ErCoGa5 intermetallic [P4/mmm, tetragonal]; DFT-r2SCAN; atomic volume 17 Å^3/atom